First-principles data

compound, symmetry, case, theory, remark, result, measured
Na4BaN2, I4_1/amd, -, GGA-PBE, -, density 2.720 g/cm³; mean distance to the nearest neighbour 2.466 Å; lattice constant a 4.571 Å; lattice constant c 30.07 Å; mean distance from the Na site to its first shell of neighbours 2.529 Å, -
WAl2, Fm-3m, fixed TaAl2 cell, GGA-PBE, without LO-TO splitting, highest zone-center phonon 243 cm⁻¹, -
W3ReS5Se3, P3m1, -, rev-vdW-DF2, -, density of states within about 0.4 eV of the Fermi level 0.231 states/eV per atom, -
HfSiO4, Fmmm, -, LAK, -, calculated band gap 4.43 eV, HfSiO4 (amorphous): band gap = 6.0 eV
ordered Sn0.5Ge0.5O2, P321, under 0.5 GPa pressure, r²SCAN, -, volume 20.2 Å³ per atom, -
NbMoRu2, P4/mmm, ε_biax = +1.5% in the (100) plane, PET-OMAD-S (machine-learned potential), -, volume 15.1 Å³ per atom, -
Pd2Ni2PtSi3, Pm, fixed Pd2Ni2GeSi3 cell, GGA-PBEsol, -, density of states within about 0.2 eV of the Fermi level 0.509 states/eV per atom, -
Sn2GeSe6, -, two-dimensional (2D) nanosheet, HSE06@PBE, -, electron affinity 5.19 eV, -
Pt3NiGe2Si2, Pm, ε_biax = -3% in the (001) plane, LDA, -, density of states within about 0.2 eV of the Fermi level 0.308 states/eV per atom, -
KCoMo2O8, C2/m, -, PBE+U, -, volume 17.2 Å³ per atom, -
HfZr2NbO8, P-4m2, "ε_[100] = +1%, uniaxial", GGA-PBEsol, -, volume 10.9 Å³ per atom, -
Mn5FeSn2, Amm2, -, GGA-PBE, doubtful: it includes the strain energy of another functional's geometry, formation energy 0.24 eV per atom, -
RbAgAu6S4, Cm, "ε_[010] = +2%, uniaxial", GGA-PBE, -, electron effective mass 0.37 electron masses, -
Hf4TaN5, I4/mmm, -, GGA-PBE, -, formation energy -1.57 eV per atom, -
NiCoB2, I-4m2, -, PET-OMat-S (machine-learned potential), -, lowest optical phonon at the zone centre (negative if imaginary) 154.5 cm⁻¹, -
Co5Ag6Ir, P3m1, -, GGA-PBE, -, density 10.64 g/cm³; mean distance to the nearest neighbour 2.624 Å; lattice constant a 2.738 Å; lattice constant c 27.26 Å; mean distance from the Ir site to its 12 nearest neighbours 2.825 Å, -